Crystal, Space group, System, Method, Remark, Result
Na2Co(CO3)2, R-3, -, r2SCAN+U, -, calculated Eg (direct) 3.55 eV
Cs2CaH4, I4/mmm, -, r2SCAN meta-GGA, -, enthalpy of formation -0.4 eV/atom
Rh5B4, P6_3/mmc, -, r2SCAN meta-GGA, -, enthalpy of formation -0.4 eV/atom
Mg2NiMnO4, Cc, -, r2SCAN+U, -, average volume per atom 10 Å^3/atom
MnFeNbO6, R3, element: Li, derived from the filling of voids (a learned potential's choice of filling), -, interstitial lithium storage capacity 87 mAh/g
MnHfN2, I4_1/amd, -, r2SCAN meta-GGA, -, average volume per atom 11 Å^3/atom
Ba3SrNb2O9, P321, -, r2SCAN meta-GGA, -, ρ 5.89 g/cm³; formation energy ΔEcp relative to the most competing phases 5 meV atom⁻¹; cohesive energy 6.27 eV/atom
PCl9, C2, -, r2SCAN+rVV10, -, calculated Eg 2.5 eV
Sr2FeRuO6, P-1, "double counting: following, kelvin: 600", PBEsol+DMFT at 600 K, -, proportion of states on the magnetic ions at that gap's poorer edge 9 %
LaEuO3, P3m1, -, DFT (PBEsol), -, energy to promote an f electron to empty band states (Hubbard-I limit) 8.0 eV
NbB3, R-3m, -, r2SCAN meta-GGA, -, enthalpy of formation -0.4 eV/atom
RaCoO3, P6_3/mmc, -, r2SCAN+U, the magnetic order is undecided, maximum on-site magnetic moment 0.98 μ_B; magnetisation μ0M 0.00 T; energy of the lowest non-ferromagnetic order relative to the ferromagnetic state 0.0 meV per magnetic atom